Calculated properties

amorphous In-Ga-Zn-O (In:Ga:Zn = 3:2:1), Zn atom (bonded to 5 O; 3.76 Å from the defect) at an O vacancy holding one H (charge +1; as H on metal; the missing O was bonded to 1 In, 1 Ga and 2 Zn; nearest metals Ga at 1.9 Å, Zn at 2.3 Å, In at 2.5 Å, Zn at 2.6 Å and Ga at 3.2 Å) by HSE06 on r2SCAN geometries (remark: such values missed their lab check; a learned potential made the glass; includes a lasting rearrangement of the glass) => C_Q(⁶⁷Zn) -8.5 MHz
amorphous Ga-Zn oxide (Ga:Zn = 1:1), Zn atom (bonded to 4 O; 3.63 Å from the defect) at an O vacancy (charge +2; the missing O was bonded to 2 Ga and 1 Zn; nearest metals Ga at 1.9 Å, Zn at 2.0 Å, Ga at 2.7 Å, Ga at 3.3 Å and Zn at 3.4 Å) by DFT-r2SCAN (remark: such values missed their lab check; a learned potential made the glass) => C_Q(⁶⁷Zn) -21.3 MHz, EFG asymmetry parameter η 0.82
amorphous In-Ga-Zn-O (In:Ga:Zn = 1:3:6), Zn atom (neighbours O at 1.97, 1.98, 2.07, 2.23 and 2.29 Å; nearest metal Zn at 2.88 Å; 2.5 Å from the defect) at interstitial H (charge +1; as a hydroxyl; nearest metals Zn at 2.3 Å, Zn at 2.4 Å, Zn at 2.5 Å, Ga at 2.8 Å and Zn at 2.8 Å) by HSE06 on r2SCAN geometries (remark: such values missed their lab check; a learned potential made the glass) => C_Q(⁶⁷Zn) -27.0 MHz, EFG asymmetry parameter η 0.15
amorphous In-Zn oxide (In:Zn = 1:5), Zn atom (bonded to 3 O and 1 H; to 4 O without the defect; 1.93 Å from the defect) at interstitial H (charge -1; as H on metal; nearest metals Zn at 1.7 Å, Zn at 1.7 Å, Zn at 1.9 Å, Zn at 3.1 Å and Zn at 3.2 Å) by HSE06 on r2SCAN geometries (remark: such values missed their lab check; a learned potential made the glass; usually not the lowest form at this charge) => C_Q(⁶⁷Zn) 16.9 MHz
amorphous oxide of Ga and Zn in the atomic ratio 1:2, Zn atom (bonded to 4 O; 2.29 Å from the defect) at interstitial H (charge +1; as a hydroxyl; nearest metals Zn at 2.3 Å, Zn at 2.4 Å, Ga at 2.5 Å, Zn at 2.8 Å and Zn at 3.0 Å) by DFT-r2SCAN (remark: such values missed their lab check; a learned potential made the glass) => C_Q(⁶⁷Zn) -18.3 MHz, EFG asymmetry parameter η 0.14
amorphous In-Ga-Zn-O (In:Ga:Zn = 2:1:3), Zn atom (bonded to 5 O at 1.93 to 2.31 Å), non-defective cell, melt-quench realization 3 by LAK on r2SCAN geometries (remark: such values missed their lab check; a learned potential made the glass; the sign means little, as η is near 1) => C_Q(⁶⁷Zn) 24.5 MHz
amorphous oxide of In and Zn in the atomic ratio 1:1, Zn atom (bonded to 4 O; 2.81 Å from the defect) at an O vacancy with one H 4.2 Å away (charge +1; as H on metal; the missing O was bonded to 3 In and 1 Zn; the metals nearest to the vacant site are In at 2.0 Å, In at 2.3 Å, In at 2.5 Å, Zn at 2.6 Å and Zn at 2.6 Å) by HSE06 on r2SCAN geometries (remark: such values missed their lab check; a learned potential made the glass) => C_Q(⁶⁷Zn) -21.4 MHz
amorphous In-Ga-Zn oxide (In:Ga:Zn = 5:1:6), Zn atom (neighbours O at 1.99, 2.01 and 2.12 Å; H at 1.87 Å; nearest metal Zn at 2.64 Å; 1.87 Å from the defect) at an O vacancy with one H 2.1 Å away (charge -1; as H on metal; the missing O was bonded to 2 In and 2 Zn; the metals nearest to the vacant site are In at 1.4 Å, Zn at 2.2 Å, Zn at 2.6 Å, Zn at 2.7 Å and In at 2.7 Å) by DFT-r2SCAN (remark: such values missed their lab check; a learned potential made the glass; the structure isn't a minimum in HSE06; it may ionize in a larger cell; metals trap two of the electrons, and in HSE06 such forms are almost never as stable as charge +1) => C_Q(⁶⁷Zn) -18.0 MHz, EFG asymmetry parameter η 0.36